DFT results

We ran r²SCAN+rVV10//rev-vdW-DF2 on the reaction AlH3(N(CH3)3)* → AlH2(N(CH3)3)* + H* on Ru(0001) precovered with 11.8 F per nm² (1.02 nm² cell) (remark: the same calculation in rev-vdW-DF2 missed its lab check on clean surfaces' barriers; the saddle has no imaginary mode on a rigid slab; any barrier to entering the layer is left out; the saddle is mainly another motion than the bond's breaking) and found that its Ea,app (from the gas-phase reactant) is -4.27 eV.
When O vacancy with added S near the amorphous HfO2/amorphous In2O3 interface (0.0 Å into the amorphous HfO2 from interface 1) is calculated with HSE (remark: one site in one model; its depth differs with its charge), the total spin moment in charge state +3 is 1 Bohr magnetons, the distance from the S atom to its nearest bonded neighbor, O, in the +3 charge state is 1.612 angstrom, the IAO partial charge on S (charge state +3) is 0.44 e and the peak single-atom spin from Hirshfeld population analysis, on O, in the +3 charge state is 0.40 Bohr magnetons.
We ran HSE on In_P near the Al2O3/InP(001) interface with In termination of the InP (1.1 Å into the InP from interface 2, the lower cation-terminated (001) face of InP against Al2O3, at a site bonded to 4 In) (remark: one site in one model; a metastable level; includes a wider rearrangement of the stack; this method missed its lab check) and found that its vertical CTL from q = +1 to q = +2 with respect to the InP VBM is 0.48 eV, its reorganisation energy released in charge state +2 after vertical charge transition from +1 is 0.56 eV and its mass-weighted atomic displacement on charge capture or emission, ΔQ (+2/+1) is 7.5 amu^½ Å.
When the elementary step SiCl4* → SiCl3* + Cl* on the Cl-precovered (7.4 per nm²) Si-terminated Mo3Si(110) surface (1.35 nm² cell) is calculated with harmonic transition-state theory on optB88-vdW//rev-vdW-DF2 (remark: the same calculation in rev-vdW-DF2 missed its lab check on clean surfaces' barriers; the layer rearranges into a higher form than its reference, and a lower one may exist; may be too fast, as any rise to the separated fragments isn't counted), the base-10 logarithm of the forward reaction rate constant in s⁻¹ at 200 °C is -7.4, the base-10 logarithm of the forward reaction rate constant in s⁻¹ at 300 °C is -4.0, the base-10 logarithm of the forward reaction rate constant in s⁻¹ at 400 °C is -1.7 and the log10 of the reactive sticking coefficient at 300 °C, neglecting site blocking by the layer is -16.0.
When a Zn atom (bonded to 4 O; 2.58 Å from the defect) at an O vacancy (charge +2; the missing O was bonded to 2 In and 2 Zn; nearest metals Zn at 1.8 Å, In at 2.6 Å, Zn at 2.6 Å, In at 2.7 Å and In at 3.4 Å) in amorphous multicomponent oxide with In, Ga and Zn cations in a mole ratio of 2:1:3 is calculated with LAK on r²SCAN geometries (remark: such values missed their lab check; a learned potential made the glass; includes a lasting rearrangement of the glass), the ⁶⁷Zn NMR quadrupolar coupling parameter C_Q is 18.9 MHz.
When Hf in place of one Si atom 2.7 Å below the Si-terminated hexagonal MoSi2(10-11) surface is calculated with rev-vdW-DF2 (remark: this method missed its lab check on pure metals), the E_sub (Hf replacing Si, solid Hf and Si as references) is 0.91 eV and the E_seg (vs. equivalent site 4.5 Å deep, negative when this site is preferred) is -0.42 eV.
We ran rev-vdW-DF2 on *HCHO → *CH2 + *O on C6H6*-precovered Mo(110), 1.7 C6H6* nm⁻² (1.75 nm² cell) and found that its breaking C-O bond distance at the TS is 1.89 angstrom, its ν‡ (magnitude of the imaginary frequency, fixed slab) is 494 cm⁻¹, its Bader charge on the adsorbate in the transition state (net) is -1.30 e and its ΔZPE‡ (forward) is -0.06 eV.
When nitrogen-site arsenic next to gallium-site iron (As_N–Fe_Ga) in GaN (charge +1, spin 2, about C3v symmetry, nucleus: Ga with 4 N at 1.92 to 1.98 Å, 2.85 Å from the atom with the most spin, mean of 3 alike) is calculated with PBEsol on HSE06 geometries (remark: may be spin-contaminated; the sign means little, as η is near 1), the ⁶⁹Ga quadrupole coupling constant is 13.9 MHz.
We ran HSE on gallium-site gold (Au_Ga) in GaP (charge +1, spin 3/2, about Td symmetry, nucleus: P with 4 Ga at 2.36 Å, 9.74 Å from the atom with the most spin, mean of 12 alike) (remark: the ground state is unsure) and found that its N↑ − N↓ in the atom's Voronoi cell is 0.010 electrons and its p-orbital spin population in the atom's PAW sphere is 0.006 electrons.
When a Br atom (bonded to Si and Co of the surface; one of 2 alike) of reacted SiBr4 (split into Br2Si (on Co and Si) and 2 × Br (on Co and Si)) on pristine CoSi2(111) terminated by a complete Si–Co–Si triple layer (coverage 0.91 per nm²) is calculated with r²SCAN on r²SCAN+rVV10 geometries (remark: other products may be lower), the atoms-in-molecules (AIM) charge on Br in the ground state is -0.53 e, the final-state partial charge on Br from Bader analysis, including the charge of the core hole is -0.02 e, the ΔN_Bader of the adsorbate (core-hole state minus ground state, overestimates charge transfer) is 0.58 and the initial-state ΔBE(Br 3d5/2) range across like atoms (max − min) is 0.07 eV.
We ran HSE on tin-site niobium next to tin-site zinc (Nb_Sn–Zn_Sn) in rutile SnO2 (charge 0, spin 1/2, about Cs symmetry, nucleus: O with 2 Sn at 2.14 to 2.17 Å and 1 Zn at 2.27 Å, with the most spin) and found that its isotropic hyperfine parameter a for ¹⁷O is -51.3 MHz, its A_dip(¹⁷O) (A∥ = A_iso + 2A_dip) is -134 MHz, its CQ(¹⁷O) is -14.0 MHz, its ηQ is 0.37, its N↑ − N↓ in the atom's Voronoi cell is 0.921 electrons and its integrated s spin density inside the atomic PAW sphere is 0.013 electrons.
We ran RPBE + defect scattering theory on O at a vacancy of Os near Os on Al's site in Os2Al3 (I4/mmm, No. 139) (replacing one 2a Al atom) (remark: not checked against measurements; spin-orbit coupling would change it; it's magnetic in only some functionals) and found that its orientationally averaged specific residual resistivity (dilute limit) is 97.6 μΩ cm per at.%.
When C on O's site next to W on Hf's site in HfZrO4 (Pc) (an ordered alloy, in its lowest form at each charge) is calculated with HSE (remark: the supercell may bias an open shell's anisotropy; its two charges lie on unlike sites or axes; not checked against measurements), the (0/-1) charge transition level above the VBM at -1.5% hydrostatic volume change is 4.269 eV, the (0/-1) charge transition level above the VBM at +1.5% hydrostatic volume change is 4.103 eV, the (0/-1) charge transition level above the VBM at -2% biaxial strain in the (001) plane is 4.324 eV, the thermodynamic transition level ε(0/-1) relative to the valence band maximum, uniaxial stress along [100] giving -1% strain is 4.181 eV and the thermodynamic transition level ε(0/-1) relative to the valence band maximum, uniaxial stress along [100] giving +1% strain is 4.181 eV.
We ran PBEsol on HSE06 geometries on a substitutional silicon atom next to a hydrogen interstitial (Si_Ge–H_i) in Ge (at the measured lattice, charge 0, spin 1/2, about C3v symmetry, nucleus: Si with 1 H at 1.59 Å and 3 Ge at 2.37 to 2.38 Å, part of the defect, 3.32 Å from the atom with the most spin) (remark: this charge is never the stable one; probably depends on the cell's size) and found that its N↑ − N↓ in the atom's Voronoi cell is 0.051 electrons.
We ran r²SCAN with HSE06 band edges on carbon-site niobium (Nb_C) in Si2CN4 (Aea2, No. 41) (with chemical potentials relative to the elements of -2.85 eV for Nb and 0 eV for C) (remark: the host itself is unstable; the chemical potentials are unsure; not converged with the cell's size; an unsure finite-size correction; not checked against measurements) and found that its formation energy (charge -3, Fermi level at VBM) is 16.64 eV, its formation energy (charge -4, Fermi level at VBM) is 23.16 eV and its formation energy (charge -5, Fermi level at VBM) is 28.78 eV.
When a C atom (bonded to 2 H and C, and to Hf of the surface) of intact adsorbed C2H4 on clean monoclinic HfO2(001) surface (coverage 0.95 per nm²) is calculated with HSE06 ΔSCF on r²SCAN+rVV10 geometries (remark: its lab check passed, but had no case like this; the surface is metastable, as it has a lower form; a bond of the surface opens), the C 1s binding energy (referenced to the vacuum level of the adsorbate-free surface, calibrated to one measured line) is 288.78 eV.
When an N dangling bond (backed by two Si) near the interface of Si3N4 on GaN(1-100) (3.1 Å into the amorphous Si3N4 from interface 1, total charge 0, reaction: N• + H2 → N-H + H) is calculated with RPBE + transition-state theory with a kT/h prefactor (remark: one path at one site in one model; not checked against measurements), the log10 kf (kf in s⁻¹, ZPE-corrected) at 125 °C is 9.9, the log10 kf (kf in s⁻¹, ZPE-corrected) at 400 °C is 11.4, the log10 of the reverse-reaction rate per second with zero-point vibrational energy correction, 125 °C is 2.5 and the log10 of the reverse-reaction rate per second with zero-point vibrational energy correction, 400 °C is 7.0.
We ran r²SCAN on an isolated Rh atom dissolved in a-SiOₓ of composition x = 1.75 (Fermi level at mid-gap) (remark: not checked against measurements; the glass is a bond-switching model) and found that its most stable charge state is 0.00 e.
When an ordered monolayer of the amine C4H11N (R-NH2 → RNH2*, R = butyl) on bare β-Mo2N(001) is calculated with rev-vdW-DF2 (remark: not checked against measurements; r2SCAN+rVV10's magnetism here may be an artefact; the uncoated surface has a lower, rebuilt form; a small difference, which magnifies errors), the incremental reaction energy per added molecule (3.69 → 5.54 nm⁻², negative if exothermic) is -1.1 eV.
We ran r²SCAN+rVV10 on the band of the scissor of SiH2 bonded to two Ge (one mode per cell) at the reacting site before the step SiH2* → SiH* + H* (bridging neighbouring atoms of two dimers in one row (Ge and Ge)) on otherwise clean Si(001)-2×1 with a top layer of Ge (2.4 nm² cell) (remark: not checked against measurements) and found that its out-of-plane IR intensity per cell is 47 km/mol.
We ran HSE06 ΔSCF on an O atom (bonded to 3 Zr at 2.00 to 2.58 Å; 2.4 Å from the defect's centre; 5.4 Å into the amorphous ZrO2 from the other interface) at interstitial H (charge -1; 5.2 Å into the amorphous ZrO2 from the interface) in a stack of non-crystalline ZrO2 layer over a non-crystalline Al2O3 underlayer (remark: atoms' shifts narrowly missed their lab check; one small model of the interface; includes a wider rearrangement of the stack) and found that its XPS binding-energy shift of O 1s from the same atom's defect-free value is -0.18 eV.
We ran r²SCAN on an O vacancy holding one H in amorphous In-Sn-Zn oxide (In:Sn:Zn = 3:1:2) (mean over sites) (remark: a learned potential made the glass; not checked against measurements) and found that its insertion energy per H into the vacancy from H2 gas, empty charge state +2, filled charge state +1, EF = CBM (negative means favourable) is 0.15 eV.
When an H atom (of a hydroxyl; nearest O at 0.994 and 1.69 Å; its O has Ga at 1.88 Å (which has 4 O), In at 2.12 Å (6 O)) at interstitial H (charge +1; as a hydroxyl; nearest metals Ga at 2.5 Å, In at 2.7 Å, In at 2.7 Å, Ga at 2.8 Å and In at 3.1 Å) in amorphous In-Ga oxide (In:Ga = 1:1) is calculated with LAK on r²SCAN geometries (remark: such values missed their lab check, which had only other elements; a learned potential made the glass), the ²H quadrupolar coupling constant (C_Q) is 0.200 MHz and the asymmetry parameter η of the electric field gradient tensor is 0.06.
We ran r²SCAN on N on Ge's site with added H near the interface of pseudomorphic Si0.5Ge0.5 on Si(001) (3.1 Å into the Si0.5Ge0.5 from interface 1) (remark: one site in one model; the passivant doesn't stay bonded at the defect; this method missed its lab check) and found that its germanium-hydrogen bond length, charge state 0 is 1.516 angstrom, its harmonic Ge-H stretch frequency at charge 0 is 2160 cm⁻¹, its anharmonically corrected Ge-H stretching frequency, q = 0 is 2060 cm⁻¹, its harmonic vibrational frequency of the Ge-D stretch, charge 0 is 1538 cm⁻¹ and its anharmonic stretch wavenumber of the Ge-D bond, charge 0 is 1488 cm⁻¹.
We ran HSE on a hydrogen interstitial (H_i) in theta-Al2O3 (net spin 1 μB at charge 0 and 0 μB at charge -1) (remark: one charge is never the lowest (negative U)) and found that its mass-weighted structural difference ΔQ = (Σ mi ΔR_i²)^½ between charge states 0 and -1 is 1.68 amu^½ Å and its largest atomic displacement between the 0 and -1 charge states is 0.37 angstrom.
When aluminum-site germanium next to aluminum-site silicon (Ge_Al–Si_Al) in AlN (charge -1, spin 1/2, about Cs symmetry, nucleus: Al with 4 N at 1.87 to 1.92 Å, 2.86 Å from the atom with the most spin, mean of 2 alike) is calculated with r²SCAN on HSE06 geometries (remark: this charge is never the stable one; the isotropic part lacks core polarization), the isotropic hyperfine parameter a for ²⁷Al is -7.34 MHz and the b(²⁷Al) = (A∥ − A_iso)/2 is 3.12 MHz.
When a Zn atom (bonded to 5 O at 2.02 to 2.17 Å) in amorphous In-Ga-Zn oxide (In:Ga:Zn = 2:3:1) (defect-free, quenched sample 5) is calculated with HSE06 on r²SCAN geometries (remark: such values missed their lab check; a learned potential made the glass), the ⁶⁷Zn NMR quadrupolar coupling parameter C_Q is -9.1 MHz.
When the reaction O-H* + Si2Cl6 → O-Si(SiCl3)Cl2* + HCl (first ligand exchange; SiCl3 = trichlorosilyl) on hydroxylated monoclinic ZrO2(-111), with 2.3 terminal OH, 2.3 bridging OH and 2.3 H2O per nm² (1.33 nm² cell) is calculated with HSE06-D3(BJ)//r²SCAN+rVV10 (remark: not checked against measurements), the energy of adsorption of the unreacted species (exothermic taken as negative) is -0.83 eV and the reaction energy at the best site found, after byproduct desorption and relative to the separated reactants is -1.26 eV.
When N diffusion along the coincidence interface of Ru(0001) with Ti(0001) (matched at 16:13 surface cells, rotated by 13.9°, Ti strained by 2.2% and 2.2%) is calculated with RPBE (remark: the same calculation in r2SCAN missed its lab check; an idealized interface; the defect probably lies lower away from the interface), the relative energy of interstitial N, referenced to the most stable N state there is 0.00 eV.
We ran harmonic transition-state theory on r²SCAN+rVV10//rev-vdW-DF2 on RuH2(PF3)4* → RuH(PF3)4* + H* over Al-terminated RuAl(100) in the presence of 2.5 CH3 per nm² (1.61 nm² cell) (remark: the same calculation in rev-vdW-DF2 missed its lab check on clean surfaces' barriers; any barrier to entering the layer is left out; only an estimate, as no saddle converged; may be too fast, as any rise to the separated fragments isn't counted) and found that its log10 of the reactive sticking coefficient at 300 °C, neglecting site blocking by the layer is -0.5.
When the reaction N-Ta(NH2)(NMe2)3* + NH3 → N-Ta(NH2)2(NMe2)2* + HNMe2 (co-reactant's ligand exchange; following N-H* + Ta(NMe2)5 → N-Ta(NMe2)4* + HNMe2 and then N-Ta(NMe2)4* + NH3 → N-Ta(NH2)(NMe2)3* + HNMe2; the grafted Ta is bonded to one NH of the surface) on (0001) face of β-Si3N4 bearing 6.0 NH2 and 6.0 NH per 100 Å² (1.50 nm² cell) is calculated with transition-state theory on r²SCAN+rVV10 (remark: this method missed its lab check on barriers), the log10(k/s⁻¹) from the adsorbed state at 300 °C is 6.8 and the log10(k/s⁻¹) from the adsorbed state at 400 °C is 7.7.
We ran one-shot HSE06 on r²SCAN+rVV10 orbitals and geometries on a free-standing (101) film of 6 cation layers cut from anatase (I41/amd) TiO2 (2×1 cell, bare, doped with 1 La for Ti and 1 F for O per 39 Å² cell, dopants in the outermost cation layer) (remark: the same calculation in r2SCAN+rVV10 missed its lab check) and found that its relative energy of La at this site vs. the film center (negative if more stable here) is -1.673 eV per La.